Calculated properties

Within r2SCAN meta-GGA, Ba₂Rh₂Sn₃ [C2/m, No. 12] is found to have an unscreened plasma energy of the conduction electrons of 3.34 eV, a smallest principal value of unscreened ħω_p of 2.85 eV, a position of the lowest plasmon resonance of 11.38 eV, a solar absorptance α_s (opaque) of 50 %, a luminous transmittance of a 10 nm thick film of 32 % and a width of the hyperbolic frequency range of 0.00 eV.

Within r2SCAN meta-GGA, BaIrSn3 [I4mm] is found to have an Im ε_inter at ħω = 3 eV of 11 and an Im ε_inter at ħω = 5 eV of 8.9.

F₈MoNa₂Y [P2/m, No. 10] was studied in r2SCAN+U shifted to the HSE06 gap, where its threshold energy for direct absorption of 1 per micrometer equals 4.67 eV, its computed optical absorption onset relative to E_g equals 0.57 eV, its threshold energy for direct absorption of 10 per micrometer equals 5.13 eV, its coefficient of direct absorption for 589 nm light equals 0.00 per μm and its photovoltaic efficiency limit of a 0.5 μm film from direct optical transitions equals 0.0 %.

Ca3Rh(CN)3 [P63/m] was studied in r2SCAN meta-GGA, where its modulus of elasticity in shear equals 25.1 GPa, its elastic modulus equals 67.2 GPa, its Poisson ratio (ν) equals 0.34, its D_calc equals 3.11 g/cc, its bulk modulus equals 70.4 GPa and its universal anisotropy equals 0.90.

Within r2SCAN meta-GGA, Pt₉ScTa₂ [P4/mmm, No. 123] (remark: metallic, and in good metals electrons carry most of the heat) is found to have a B/G of 2.50, a speed of sound (longitudinal) of 4.55 km/s, a transverse sound velocity of 2.32 km/s, a mean acoustic wave velocity of 2.60 km/s, a Θ_D of 310 K and a minimum phonon thermal conductivity of 0.82 W/m·K.

Within r2SCAN+U, CrO₇SbSr₃ [I4mm, No. 107] is found to have a bulk modulus K of 132 GPa.

Within r2SCAN meta-GGA, BiEuO₈V₂ [I4̄m2, No. 119] is found to have a volume of 14.2 Å^3/atom.

Within r2SCAN meta-GGA, CrGeTa [P6̄2m, No. 189] is found to have a site-projected magnetic moment of Ta of -0.28 μ_B and a site-projected magnetic moment of Cr of 2.49 μ_B.

Ca₂O₃V [P3̄m1, No. 164] was studied in r2SCAN+U shifted to the HSE06 gap, where its ordinary refractive index at 589 nm equals 2.07 and its index of refraction along c at a wavelength of 589 nm equals 2.14.

GaIr₂SnSr [P4/nmm, No. 129] was studied in r2SCAN meta-GGA, where its modulus of elasticity in shear equals 31.9 GPa, its elastic modulus equals 87.9 GPa, its Poisson ratio (ν) equals 0.38, its D_calc equals 10.6 g/cc, its bulk modulus equals 119 GPa and its universal anisotropy equals 0.32.

Within r2SCAN+rVV10, Rb3PaU2Se6 [C2/m] is found to have a DOS(E_F) (with SOC) of 0.43 per eV per atom.

Br₇ClNb₃ [P3m1, No. 156] was studied in r2SCAN+rVV10 shifted to the HSE06 gap, where its refractive index in the long-wavelength limit equals 2.68, its ε_∞ equals 7.19, its refractive index at 589 nm equals 2.30, its double refraction at long wavelengths equals 0.525, its birefringence at a wavelength of 589 nm equals 0.027 and its threshold energy for direct absorption of 1 per micrometer equals 1.26 eV.

Within r2SCAN meta-GGA, AgBa₂Pd [Fm3̄m, No. 225] is found to have a Drude plasma energy ħΩ_p of 4.34 eV, a square root of the mean-square Fermi velocity of 6.67 ×10⁵ m/s and a resistivity–mean free path product (ρλ) of 18.1 ×10⁻¹⁶ Ω m².

Al₄PdSr [Pmma, No. 51] was studied in r2SCAN meta-GGA, where its Im ε_inter at ħω = 3 eV equals 19 and its Im ε_inter at ħω = 5 eV equals 4.8.

Within r2SCAN + SOC, C₂Cr₃Mo₂ [C2/m, No. 12] is found to have a MAE density of 0.097 MJ/m³, a magneto-crystalline anisotropy energy E_MCA of 0.045 meV per magnetic atom and a spin magnetization μ₀M of 0.13 T.

CoGaZn [Pmmm, No. 47] was studied in r2SCAN meta-GGA, where its Im ε_inter at ħω = 3 eV equals 10 and its Im ε_inter at ħω = 5 eV equals 10.

Within r2SCAN meta-GGA, CuNi₅Zn₄ [P4/mmm, No. 123] is found to have an optical reflectivity R at 450 nm of 46 %, an optical reflectivity R at 550 nm of 59 %, an optical reflectivity R at 633 nm of 62 % and an optical reflectivity R at 650 nm of 62 %.

C₇H₁₂AgBrN₂O₇S [P1̄, No. 2] was studied in r2SCAN+rVV10, where its silver electric field gradient (V_zz) equals -19.8 ×10²¹ V/m², its EFG asymmetry parameter η at the Ag site equals 0.52, its sulfur electric field gradient (V_zz) equals 1.20 ×10²¹ V/m², its EFG asymmetry parameter η at the S site equals 0.04, its magnitude of C_Q(S) equals 2.02 MHz and its position of the highest-frequency peak in the sulfur NQR spectrum equals 1.01 MHz.

Within r2SCAN+rVV10, Rb4U3SnS12 [Im-3m] is found to have an average atomic basin volume of rubidium from Bader analysis of 27.5 Å3, an average atomic basin volume of uranium from Bader analysis of 17.4 Å3, an average atomic basin volume of tin from Bader analysis of 18.4 Å3 and an average atomic basin volume of sulfur from Bader analysis of 30.6 Å3.

Cl₉Cs₃Hg₂Mn [R3̄m, No. 166] was studied in r2SCAN+U+rVV10, where its maximum integrated spin magnetization within an atomic sphere equals 4.50 μ_B.

Ba₈CoO₃₂Si₈Ti₃ [P4, No. 75] was studied in r2SCAN+U, where its C16 equals -1.5 GPa.

C₈H₄B₂S₆ [P2₁/c, No. 14] was studied in r2SCAN + SOC, where its SOC-induced valence-band spin splitting equals 0.00 meV, its valence-band spin-splitting coefficient α equals 0.00 eV Å, its energy separation of the spin-split conduction bands equals 0.00 meV and its CB spin-splitting coefficient α equals 0.00 eV Å.

Within r2SCAN+rVV10, BaMnSe₄Y [P1̄, No. 2] is found to have a hole eff. mass (a direction) of 0.21 mₑ, a hole effective mass along a direction 21° from [011] of 6.2 mₑ and a hole effective mass along a direction 8° from [011̄] of 12 mₑ.

CoHf₂LaN₄ [Cmcm, No. 63] was studied in r2SCAN meta-GGA (remark: metallic, and in good metals electrons carry most of the heat), where its B/G equals 1.79, its speed of sound (longitudinal) equals 6.01 km/s, its transverse sound velocity equals 3.40 km/s, its mean acoustic wave velocity equals 3.78 km/s, its Θ_D equals 483 K and its minimum phonon thermal conductivity equals 1.3 W/m·K.